First-principles data

## reaction (Cp)* → cyclo[CCHCHCHCH]* + H* on Rh(111) precovered with 9.9 O per nm², simulation cell of 1.01 nm² in the surface plane
rev-vdW-DF2 results
remark: not checked against measurements; the layer rearranges into a higher form than its reference, and a lower one may exist; the search may have missed a lower arrangement of the layer
reaction energy (each species adsorbed separately): 1.20 eV

## decomposition of surface-bound CH<sub>2</sub>NH to surface-bound CHNH and hydrogen adatom on Ni(111)
rev-vdW-DF2 results
remark: not checked against measurements
reaction energy (each species adsorbed separately): -0.39 eV

## the reaction AlI* → Al* + I* on Al/Ni-terminated NiAl(110) precovered with 10.7 O per nm², 0.94 nm² cell
RPBE//rev-vdW-DF2 results
remark: this method puts whole depositions too far uphill; the surface itself rearranges
reaction energy (each species adsorbed separately): 1.48 eV

## hydrogenation of the surface acac ligand to Hacac* by NH<sub>3</sub>*, leaving NH<sub>2</sub>*, on Ru(10-11), Hacac: acetylacetone (enol), acac: acetylacetonate
r2SCAN+rVV10//rev-vdW-DF2 results
remark: not checked against measurements
reaction energy (each species adsorbed separately): 0.46 eV

## reaction TiCpCl3* → TiCpCl2* + Cl* on Si-terminated C54-TiSi2(111)
optB88-vdW//rev-vdW-DF2 results
remark: this method puts whole depositions too far uphill
reaction energy (each species adsorbed separately): -0.19 eV

## elementary step Al(C<sub>2</sub>H<sub>5</sub>)I* + * → Al(C<sub>2</sub>H<sub>5</sub>)* + I* on Al<sub>3</sub>Ti(110) with Al termination
r2SCAN+rVV10//rev-vdW-DF2 results
remark: this method puts whole depositions too far uphill
reaction energy (each species adsorbed separately): 0.13 eV

## a-TiO<sub>2</sub> (4.1 OH/nm²), reaction O-H* + SiMe2(NMe2)2 → O-SiMe2(NMe2)* + HNMe2 (SiMe2(NMe2)2 = bis(dimethylamino)dimethylsilane), lateral cell area: 1.46 nm²
optB88-vdW//r2SCAN+rVV10 results
remark: not checked against measurements; one patch of a glass that a learned potential made
reaction energy (from the separated reactants to the adsorbed products): -2.21 eV
reaction energy (from the separated reactants to the separated products): -1.45 eV
desorption energy of the gaseous product: 0.76 eV

## dissociation of SiH<sub>3</sub>N(C(CH<sub>3</sub>)(NCH(CH<sub>3</sub>)<sub>2</sub>))(CH(CH<sub>3</sub>)<sub>2</sub>)* into iPr-amd* and SiH<sub>3</sub>* on Si-terminated CoSi<sub>2</sub>(111), iPr-amd: N,N'-diisopropylacetamidinate
rev-vdW-DF2 results
remark: not checked against measurements
reaction energy (each species adsorbed separately): -1.13 eV

## SiH<sub>3</sub>N(CH<sub>3</sub>)<sub>2</sub>* dissociation to SiH<sub>2</sub>N(CH<sub>3</sub>)<sub>2</sub>* + H* on the CoSi(100) surface exposing both Co and Si
optB88-vdW//rev-vdW-DF2 results
remark: not checked against measurements
reaction energy (each species adsorbed separately): -0.12 eV

## elementary step SiH<sub>2</sub>I<sub>2</sub>* + * → SiHI<sub>2</sub>* + H* on TaSi<sub>2</sub>(10-12) with Si termination
RPBE//rev-vdW-DF2 results
remark: not checked against measurements
reaction energy (each species adsorbed separately): -0.52 eV

## Pt(CH<sub>3</sub>)<sub>3</sub>(ads) → Pt(CH<sub>3</sub>)<sub>2</sub>(ads) + CH<sub>3</sub>(ads) on Pt(111)
RPBE//rev-vdW-DF2 results
remark: this method puts whole depositions too far uphill
reaction energy (each species adsorbed separately): -0.17 eV

## Al(111) with a terrace H coverage of 0.9 nm⁻², etch step *Al + *H → AlH(g) (the Al is an adatom, and takes H from the terrace), lateral cell area of 1.10 nm²
rev-vdW-DF2//r2SCAN+rVV10 results
remark: not checked against measurements
reaction energy (to the separated products): 1.61 eV
reaction energy (to the adsorbed products, before desorption): -0.34 eV
desorption energy of the gaseous product: 1.95 eV

## reaction NH<sub>2</sub>* + O* → NH* + OH* on Al-terminated Al<sub>3</sub>Ta(110)
RPBE//rev-vdW-DF2 results
remark: not checked against measurements
reaction energy (each species adsorbed separately): 0.40 eV

## elementary step NH<sub>3</sub>(ads) + O(ads) → NH<sub>2</sub>(ads) + OH(ads) on tetragonal MoSi<sub>2</sub>(112) with Si termination
rev-vdW-DF2 results
remark: not checked against measurements
reaction energy (each species adsorbed separately): -0.51 eV

## formation of MoO2(NH)Br* and HBr* from MoO2(HBr)(NH)Br* on the Mo/N-terminated (001) facet of β-phase Mo2N
optB88-vdW//rev-vdW-DF2 results
remark: this method puts whole depositions too far uphill; the program warned about an electronic state
reaction energy (each species adsorbed separately): -0.29 eV

## a-Al<sub>2</sub>O<sub>3</sub> (7.2 OH/nm²), reaction O-H* + SiPh(OMe)3 → O-SiPh(OMe)2* + MeOH (SiPh(OMe)3 = trimethoxy(phenyl)silane), lateral cell area: 2.22 nm²
rev-vdW-DF2//r2SCAN+rVV10 results
remark: not checked against measurements; one patch of a glass that a learned potential made; the slab has a lower form
reaction energy (from the separated reactants to the adsorbed products): -1.44 eV
reaction energy (from the separated reactants to the separated products): -0.66 eV
desorption energy of the gaseous product: 0.79 eV

## hydroxylated monoclinic HfO2(-111), with 2.3 terminal OH and 2.3 bridging OH per nm², reaction O-H* + O-ZnEt* → (O)2Zn* + C2H6 (later ligand exchange; following O-H* + ZnEt2 → O-ZnEt* + C2H6; the grafted Zn is bonded to one O and one OH of the surface), 1.31 nm² cell
RPBE//r2SCAN+rVV10 results
remark: not checked against measurements
reaction energy (to the separated products): 0.61 eV
reaction energy (to the separated products, at the best site found): 0.51 eV
reaction energy (to the adsorbed products, before desorption): 0.66 eV
desorption energy of the gaseous product: -0.05 eV

## hydrogenated amorphous Si network (H<sub>12</sub>Si<sub>108</sub>) in which 10% of the atoms are H, reaction Si-H + H2 → Si-H + H2 of one molecule with one Si-H bond, avg. over 3 typical bond sites
r2SCAN on r2SCAN+rVV10 geometries results
remark: the same calculation in r2SCAN+rVV10 missed its lab check on reaction energies; a learned potential made the glass; some cells of the glass have a lower form; an exchange, so it measures only a rearrangement of the glass
reaction energy (from the free gas and the empty glass, with the by-product removed to the gas, negative if favourable): 0.00 eV

## the reaction BH2Br* → BHBr* + H* on Mo(321)
rev-vdW-DF2 results
remark: not checked against measurements
reaction energy (each species adsorbed separately): 0.06 eV

## Si(100)-(2×1), with one H on each dimer atom, etch step (*Si)2(*SiH)SiH + Br2(g) → (*Si)2(*SiH)SiBr + HBr(g) (Br2 replacing H), 1.18 nm² cell
RPBE//r2SCAN+rVV10 results
remark: not checked against measurements; other bonds change too
reaction energy (from the separated reactants to the separated products): -1.65 eV
reaction energy (from the separated reactants to the adsorbed products, before desorption): -1.61 eV
desorption energy of the gaseous product: -0.04 eV

## the reaction Ta(CH3O)* → Ta* + CH3O* on N-terminated ε-TaN(10-11)
r2SCAN+rVV10//rev-vdW-DF2 results
remark: this method puts whole depositions too far uphill
reaction energy (each species adsorbed separately): 0.52 eV

## dissociation of adsorbed cyclo[C(CH<sub>3</sub>)(NCH<sub>3</sub>)N(CH<sub>3</sub>)SiH] into cyclo[C(CH<sub>3</sub>)(NCH<sub>3</sub>)N(CH<sub>3</sub>)Si]* and H* on Ir(111)
r2SCAN+rVV10//rev-vdW-DF2 results
remark: not checked against measurements; a bond is so stretched that an adsorbate may be little more than its pieces
reaction energy (each species adsorbed separately): -0.88 eV

## bare Cu(111), reaction [C2H5S]* + Ru(EtCp)2 → EtCp* + [C2H5S]Ru(EtCp) (Ru(EtCp)2 = bis(ethylcyclopentadienyl)ruthenium) at a full inhibitor layer of ethanethiol (bound by EtSH → C2H5S* + ½ H2; 6.1 per nm²), less one molecule per cell,, 1.48 nm² cell
r2SCAN+rVV10 results
remark: not checked against measurements
reaction energy (from the separated reactants to the separated products): 2.76 eV

## Cu<sub>2</sub>O(100) with 5.6 bridging OH/nm² (model of native copper oxide), reaction AlMe2(OiPr) → AlMe(OiPr)* + Me* (AlMe2(OiPr) = isopropoxodimethylaluminium), lateral cell area: 1.43 nm²
r2SCAN+rVV10 results
remark: not checked against measurements
reaction energy (from the separated reactants to the adsorbed products, with the surface annealed): -1.65 eV